{"formula": "orthorhombic H4 K1 Rb2 Tl1", "sg": "Cmmm", "xc": "DFT (LDA)", "mean atomic volume [Å³/atom]": 21}
{"formula": "PdSbSe", "sg": "Pmn21", "xc": "BEEF-vdW", "formation energy from the elements [eV/atom]": -0.4}
{"formula": "rhombohedral Cd4 S3 Te2 Zn1", "sg": "R3m", "xc": "SevenNet-0+D3(BJ) (machine-learned potential)", "formation energy from the elements [eV/atom]": -0.5}
{"formula": "cubic Al1 O1 Sr3", "sg": "Pm-3m", "xc": "DFT (r2SCAN)", "remark": "without LO-TO splitting", "maximum zone-center phonon frequency (no LO-TO splitting) [cm-1]": 237}